DFT results

At the r2SCAN level, Be3MnN3 (Cmcm) shows a ρ of 3.89 g/cm^3, a decomposition energy (negative if stable) of 95 meV atom⁻¹ and a cohesive energy per atom of 5.08 eV/atom.
According to r²SCAN+rVV10, HgO (Pbcm) has a ρ of 10.61 g/cm^3, a decomposition energy (negative if stable) of 78 meV atom⁻¹ and a cohesive energy per atom of 2.17 eV/atom. In the lab, HgO (Pnma) shows a cohesive energy of 2.07 eV per atom (heats of formation). In the lab, HgO (rhombic, Pnma) shows a density of 11.08 g/cm³ (293 K, red form).
At the PBE level, Li5BrCl4 (R3m) shows a ρ of 1.99 g/cm^3, a decomposition energy (negative if stable) of 21 meV atom⁻¹ and a cohesive energy per atom of 3.31 eV/atom.
According to PBE, BaSnS3 (Pnma) has a ρ of 4.63 g/cm^3, a decomposition energy (negative if stable) of 12 meV atom⁻¹ and a cohesive energy per atom of 3.97 eV/atom. As measured, BaSnS3 (monoclinic) has a density of 4.14 g/cm³ (experimental).
At the vdW-DF-cx level, LuBi2O4Br (P4/mmm) shows a ρ of 9.11 g/cm^3 and a decomposition energy (negative if stable) of -47 meV atom⁻¹.
At the PBE level, MgNiMn2F8 (Immm) shows a ρ of 3.83 g/cm^3, a decomposition energy (negative if stable) of 43 meV atom⁻¹ and a cohesive energy per atom of 4.41 eV/atom.
According to r²SCAN+rVV10, CaCuGe2O6 (C2/c) has a ρ of 4.87 g/cm^3, a decomposition energy (negative if stable) of 59 meV atom⁻¹ and a cohesive energy per atom of 5.14 eV/atom.
At the r2SCAN level, rubidium calcium chloride (Pm-3m) shows a ρ of 2.49 g/cm^3, a decomposition energy (negative if stable) of 15 meV atom⁻¹ and a cohesive energy per atom of 3.91 eV/atom.
At the r2SCAN level, Li5Mn2N4 (P-42m) shows a ρ of 3.00 g/cm^3 and a cohesive energy per atom of 3.61 eV/atom.
At the r2SCAN level, Ni6Sn2Si (P-62m) shows a ρ of 8.67 g/cm^3, a decomposition energy (negative if stable) of 86 meV atom⁻¹, a cohesive energy per atom of 4.57 eV/atom and a density of states at the Fermi level of 0.26 per eV per atom.
According to r²SCAN+rVV10, Pt3Au (R-3m) has a ρ of 20.83 g/cm^3, a decomposition energy (negative if stable) of 30 meV atom⁻¹, a cohesive energy per atom of 5.52 eV/atom and a density of states at the Fermi level of 1.24 per eV per atom.
According to r²SCAN+D4, NH4GeCl3 (R3m) has a ρ of 2.12 g/cm^3 and a decomposition energy (negative if stable) of 15 meV atom⁻¹.